compound; space group; method; result
La2MoC2; Pnma; r2SCAN meta-GGA; "imaginary part of the dielectric constant due to interband transitions at 0.5 eV 34; imaginary part of the dielectric constant due to interband transitions at 0.75 eV 22; imaginary part of the dielectric constant due to interband transitions at 1 eV 20; imaginary part of the dielectric constant due to interband transitions at 1.25 eV 20; imaginary part of the dielectric constant due to interband transitions at 1.5 eV 20; imaginary part of the dielectric constant due to interband transitions at 2 eV 12"
YCoIrB2; I-4m2, tetragonal; r2SCAN meta-GGA; "average atomic basin volume of yttrium from Bader analysis 14.1 Å3; average atomic basin volume of cobalt from Bader analysis 11.4 Å3; average atomic basin volume of iridium from Bader analysis 18.4 Å3; average atomic basin volume of boron from Bader analysis 10.5 Å3"